Simulation summary

At the r2SCAN level, BiCuOS (P4/nmm) shows a principal component of the electric field gradient at the bismuth site of -12.1 ×10²¹ V/m², an asymmetry parameter of the electric field gradient at Bi of 0.00, a Bi quadrupolar coupling constant C_Q (absolute value) of 124 MHz, a max. NQR freq. (Bi) of 20.7 MHz, a principal component of the electric field gradient at the copper site of -0.40 ×10²¹ V/m² and an asymmetry parameter of the electric field gradient at Cu of 0.00. At the r2SCAN level, ZrMnGe (Pnma) shows a maximum spin moment within an atomic sphere of 3.46 Bohr magnetons and an energy by which the best altermagnetic configuration is favored over the best non-altermagnetic one of -57 meV per magnetic atom. At the r²SCAN+U+rVV10 level, RbCaFe2I8 (P1) shows a formation energy per atom of -0.90 eV/atom. At the r2SCAN level, FePd3Pt2 (P21/m) shows a principal component of the electric field gradient at the iron site of 2.15 ×10²¹ V/m² and an asymmetry parameter of the electric field gradient at Fe of 0.24. According to r2SCAN, Ta3Ir4Ga (Pmmm) has a Fermi-level density of states g(E_F) in the presence of SOC of 0.62 per eV per atom. At the r2SCAN level, Pd4Pt3Ag2 (C2/m) shows a bulk resistivity times mean free path along the axis where the product is largest of 14.4 ×10⁻¹⁶ Ω m² and a transport spin polarization P_t of 7 %. According to r2SCAN, Ba8Nb7O24 (P3m1) has a bulk modulus of 124 GPa. According to r2SCAN, V6SiC3 (P21/m) has an average Bader charge of V of 1.12 e, an average Bader charge of Si of -1.21 e and an average Bader charge of C of -1.83 e. At the r2SCAN level, Fe4IrGa (P4/mmm) shows an average Bader charge of Fe of 0.23 e, an average Bader charge of Ir of -0.91 e and an average Bader charge of Ga of -0.02 e. According to r2SCAN, Pd5InSb (P4/mmm) has a stiffness matrix element C11 of 193 GPa, a stiffness matrix element C12 of 119 GPa, a stiffness matrix element C13 of 132 GPa, a stiffness matrix element C33 of 191 GPa, a stiffness matrix element C44 of 74.3 GPa and a stiffness matrix element C66 of 61.2 GPa. According to r2SCAN, Ta2PdAl3 (P63/mmc) has a real part of the dielectric constant at a wavelength of 633 nm of 3.6 and an ε_2 at 633 nm of 20. According to r²SCAN+U, In3UCl7 (Cm) has a formation energy per atom of -1.48 eV/atom.